DFT results

| formula | symmetry | method | result |
|---|---|---|---|
| monoclinic PbMo3(BO3)4 | C2 | r2SCAN+U | energy above the ground-state hull 53 meV atom⁻¹; ρ 5.40 g/cm^3; SOC-corrected formation energy -2.254 eV/atom |
| La3BiO | Pm-3m | r2SCAN+rVV10 | bulk elastic modulus 77 GPa |